DFT results

A tellurium dopant on a nickel site (site 2 of 2) in trilayer nickelate Ni₃La₄O₈ (1 in 6) was studied in r²SCAN, where its cell length a equals 4.020 angstrom, its unit-cell edge length c equals 26.28 angstrom, its mean dopant-site bond length (CN = 4) equals 2.116 angstrom and its relative variation of the volume per atom equals 4.458 %.
the (110) GaCuY₂ surface (space group Fm3̄m) (4.9 Å film) was studied in r²SCAN (remark: doubtful), where its work function φ equals 3.48 eV.
A selenium dopant on an iodine site in Mn₂CaI₆ (space group P3̄1m) (1 in 18) was studied in r²SCAN (remark: doubtful: it includes the strain energy of another functional's geometry), where its substitution energy E_sub equals 1.41 eV.
The (10-11) surface of MgAg3Ga3 (space group R-3m) (12.6 Å film) was studied in r²SCAN (remark: doubtful), where its near-Fermi-level density of states (DOS, window half-width ≈ 0.2 eV) equals 0.265 states/eV per atom.
A cobalt dopant on a titanium site (site 2 of 3) in Ti₂S₃ (space group R3̄) (1 in 12) was studied in r2SCAN+rVV10 (remark: doubtful), where its net spin magnetisation per cell equals 1.545 μ_B.
the (010) HgPbBaO₂Br₂ surface (space group Cm) (4.1 Å film) was studied in PBEsol, where its surface energy σ equals 0.29 J/m2.
Within mBEEF, a germanium dopant on an aluminum site (site 2 of 4) in Al₄GaIn₃P₈ (space group P3m1) (1 in 12) is found to have a calculated HOMO-LUMO gap of 0.000 eV.
Within r2SCAN+rVV10, the (110) Ni₂Mn₃ surface (space group P4/mmm) (7.8 Å film) (remark: doubtful: it includes the strain energy of another functional's geometry) is found to have a surface energy σ of 2.14 J/m2.